DFT results

According to PET-OMAD-S (machine-learned potential), rhombohedral cadmium tin phosphide (R3m, rhombohedral) (-1.5% uniaxial strain parallel to [0001]) has an atomic volume of 25.0 Å³ per atom.
At the GGA-PBEsol level, monoclinic ordered Ge0.5Si0.5O2 (P21, monoclinic) (lattice parameters set to SnSiO4 values) shows a computed lowest direct bandgap of 4.163 eV.
At the DFT-LDA level, monoclinic ordered Sc0.5Al0.5N (C2/m, monoclinic) (remark: doubtful: it includes the strain energy of another functional's geometry) shows an E_form of -1.94 eV atom⁻¹.
According to HSE06@PBE, InGa3O6 (Cm) (+2.25% uniaxial strain along [010]) has a computed band gap of 3.18 eV. Experimentally, (In0.25Ga0.75)2O3 (alloy) has a band gap of 4.55 eV (PLD film).
At the PET-OMAD-S (machine-learned potential) level, hexagonal ZrCo6Ge6 (P6/mmm, hexagonal) (+2.25% [0001]/[1-100] shear strain) shows a strain-induced change in total energy of 1.593 meV/atom and a σ_shear of 1.770 GPa.
At the GGA-PBE level, monoclinic MnFeB2 (P21/m, monoclinic) (ε_biax = +1% in the (001) plane, all other strains zero) shows a DOS near EF (about ±0.2 eV) of 0.468 states/eV per atom, an electron spin polarization in an energy window around EF of -53.55 % and a largest atomic spin magnetic moment of 1.851 μ_B.
According to PET-OMat-S (machine-learned potential), trigonal TiPd3Al2 (P-3m1, trigonal) has a Voigt–Reuss–Hill shear modulus of 33.12 GPa, a Young's modulus (Voigt–Reuss–Hill average) of 92.48 GPa, a c11 of 215.6 GPa, a c12 of 125.8 GPa, a c13 of 103.7 GPa and a c33 of 236.9 GPa.
According to HSE06@PBE, orthorhombic SnSi2O6 (C222, orthorhombic) (P = 2.5 GPa) has a computed band gap of 5.28 eV.